First-principles data

According to r2SCAN+U, LiVO2 (space group C2/m) has a bulk modulus of 129 GPa. At the DFT (r2SCAN) level, W2ScTlO8 (space group P2/c, monoclinic) shows an average volume per atom of 13.6 Å^3/atom. According to DFT (r2SCAN), the (100) face of TiZr2Si2 (space group P4/mbm, tetragonal) has a surface formation energy of 2.11 J/m^2. According to BEEF-vdW, Ir2MgSi (space group Fm-3m, cubic) has a ΔEf of -0.51 eV per atom. At the DFT (r2SCAN) level, the (010) surface of V3NiO (space group Cmcm) (no spin) shows a surface formation energy of 1.65 J/m^2. According to DFT (r2SCAN), the (100) face of V5S8 (pentavanadium octasulfide) (space group C2/m, monoclinic) has a surface formation energy of 0.44 J/m^2. At the r2SCAN+rVV10 level, Cu3PSeS3 (space group Pmn21, orthorhombic) shows a density of 4.67 g/cm3, an energy relative to competing phases of 13 meV per atom and a cohesive energy Ec of 3.80 eV per atom. At the r2SCAN+rVV10 level, Y5Ge4Se14 (space group P1, triclinic) shows a total magnetic moment per atom of 0.00 Bohr magnetons per atom. According to DFT (PBEsol), the (105) surface of SmFe2Si2 (space group I4/mmm) (no spin) has a surface formation energy of 2.08 J/m^2. At the DFT (r2SCAN) level, the (10-1) face of Zn6Sr5NaO12 (space group P21, monoclinic) shows a surface formation energy of 0.85 J/m^2. According to DFT (r2SCAN), the (10-11) face of ZrSe2 (zirconium(IV) selenide) (space group P63/mmc, hexagonal) has a surface formation energy of 0.57 J/m^2. At the r2SCAN+U+rVV10 level, Cs2W2O7 (cesium ditungstate) (space group P21/c, monoclinic) shows a calculated energy gap of 3.11 eV.